Crystal; Space group; Theory; Result
TlBaVO4; Pnma, #62; r2SCAN shifted to the HSE06 gap; "refractive index at 589 nm (along a) 2.13; refractive index at 589 nm (along b) 2.14; refractive index at 589 nm (along c) 2.11"
C10H5ClO3; P-1, #2; r2SCAN+rVV10 shifted to the HSE06 gap; "refractive index at 589 nm (at 26° from b) 1.52; refractive index at 589 nm (at 41° from a) 2.01; refractive index at 589 nm (at 30° from c) 2.09"
K4Nb2S11; Pca2_1, #29; r2SCAN+rVV10 shifted to the HSE06 gap; "refractive index at 589 nm (along a) 2.49; refractive index at 589 nm (along b) 2.52; refractive index at 589 nm (along c) 2.59"
SnGe2S6; C2/c, #15; r2SCAN+rVV10 shifted to the HSE06 gap; "refractive index at 589 nm (nearly perpendicular to the ab plane) 2.53; refractive index at 589 nm (along b) 2.58; refractive index at 589 nm (at 10° from a) 2.67"
Cs2Ac2PaSe6; C2/m, #12; r2SCAN+rVV10 shifted to the HSE06 gap; "refractive index at 589 nm (perpendicular to the ab plane) 2.06; refractive index at 589 nm (along a) 2.22; refractive index at 589 nm (along b) 2.22"
CsScP2Se3S4; C2, #5; r2SCAN+rVV10 shifted to the HSE06 gap; "refractive index at 589 nm (perpendicular to the ab plane) 2.29; refractive index at 589 nm (along b) 2.48; refractive index at 589 nm (along a) 2.50"
Sr2AgTcO6; P21/c; r2SCAN shifted to the HSE06 gap; "refractive index at 589 nm (perpendicular to the ab plane) 1.89; refractive index at 589 nm (along a) 3.04; refractive index at 589 nm (along b) 3.18"
BaCaPb2Cl8; Pmmm, #47; r2SCAN+rVV10 shifted to the HSE06 gap; "refractive index at 589 nm (along a) 1.97; refractive index at 589 nm (along b) 1.98; refractive index at 589 nm (along c) 1.98"